Calculated properties

hydroxylated monoclinic HfO₂(001), with 7.6 bridging OH per nm², reaction O-H* + O-Ti(OiPr)3* → (O)2Ti(OiPr)2* + iPrOH (later ligand exchange; following O-H* + Ti(OiPr)4 → O-Ti(OiPr)3* + iPrOH; the grafted Ti is bonded to two O and one OH of the surface), 1.06 nm² cell by rev-vdW-DF2//r2SCAN+rVV10 (remark: r2SCAN+rVV10 missed its lab check on barriers; the path ends above the lowest product, and the step's own rise may be far lower) → overall kinetic barrier (largest E_later − E_earlier over all pairs of states, counting desorption) 1.54 eV
inward hopping of Cl at the Si termination of NbSi₂(101̄2), 1.0 Cl atoms/nm², from its most stable site on the surface to that up to 2.15 Å deep by rev-vdW-DF2 (remark: not checked against measurements; a host atom moved far off its site; a lower route may have been missed) → overall activation energy (no ZPE) 6.69 eV